{"compound": "Ir1 Mn1 Ni2 O8", "space_group": "Cmmm", "method": "r2SCAN meta-GGA", "largest atom-resolved magnetic moment [Bohr magnetons]": 2.51, "volume magnetization μ0M [T]": 0.41, "magnitude of the spin polarization at the Fermi level [%]": 44, "energy by which FM order is favored over the best competing order [meV per magnetic atom]": 6}
{"compound": "Al4 In4 Mn4 Y1(110)", "space_group": "I4/mmm", "method": "r2SCAN meta-GGA", "surface energy γ [J/m²]": 1.16}
{"compound": "Au2 Ca1", "space_group": "Imma", "method": "r2SCAN meta-GGA", "volumetric mass density [g/cm3]": 10.76, "E_compound − E_competing phases [meV per atom]": -25, "cohesive energy (E_coh) [eV atom⁻¹]": 3.72, "density of states at the Fermi energy [per eV per atom]": 0.30}
{"compound": "wurtzite-stannite Cu2ZnGeS4", "space_group": "Pmn21", "method": "r2SCANh", "calculated bandgap energy [eV]": 1.67, "experiment": "band gap = 2.1 eV (orthorhombic)"}